Computed values

a regular Si-Si bond with added OH near the interface of nitrided SiO2 on Si(001) (1.2 Å into the Si from interface 1) was studied in DFT-r2SCAN (remark: one site in one model; this method missed its lab check), where its O–H separation at charge state +1 equals 0.972 Å, its harmonic O-H stretch frequency at charge +1 equals 3653 1/cm, its anharmonic ν̃(O–H) stretch, charge state +1 equals 3470 1/cm, its harmonic O–²H stretching frequency, charge state +1 equals 2659 1/cm and its anharmonic O-D stretching frequency, charge state +1 equals 2562 1/cm.

Within r²SCAN+rVV10, a regular Sn-Al bond with added 2 H near the interface of amorphous Al2O3 on SnO(001) (0.7 Å into the SnO from interface 1) (remark: one site in one model; the passivant doesn't stay bonded at the defect; the defect moves or rebonds away from this site; this method missed its lab check) is found to have an O–H separation at charge state +2 of 0.978 Å, a harmonic O-H stretch frequency at charge +2 of 3438 1/cm, an anharmonic ν̃(O–H) stretch, charge state +2 of 3152 1/cm, a harmonic O–²H stretching frequency, charge state +2 of 2503 1/cm and an anharmonic O-D stretching frequency, charge state +2 of 2352 1/cm.

Within r²SCAN+rVV10, a dangling bond on twofold Hf-coordinated O with H added near the interface between amorphous HfO2 and a MoS2 monolayer (1.2 Å into the amorphous HfO2 from interface 1) (remark: one site in one model; this method missed its lab check) is found to have an O–H separation at charge state 0 of 0.964 Å, a harmonic O-H stretch frequency at charge 0 of 3702 1/cm, an anharmonic ν̃(O–H) stretch, charge state 0 of 3479 1/cm, a harmonic O–²H stretching frequency, charge state 0 of 2695 1/cm and an anharmonic O-D stretching frequency, charge state 0 of 2577 1/cm.

N on O's site with added H near the interface of amorphous HfO2 on amorphous In2O3 (0.6 Å into the amorphous In2O3 from interface 1) was studied in DFT-r2SCAN (remark: one site in one model; the passivant doesn't stay bonded at the defect; its depth differs with its charge; this method missed its lab check), where its O–H separation at charge state +6 equals 0.975 Å, its harmonic O-H stretch frequency at charge +6 equals 3562 1/cm, its anharmonic ν̃(O–H) stretch, charge state +6 equals 3341 1/cm, its harmonic O–²H stretching frequency, charge state +6 equals 2593 1/cm and its anharmonic O-D stretching frequency, charge state +6 equals 2476 1/cm.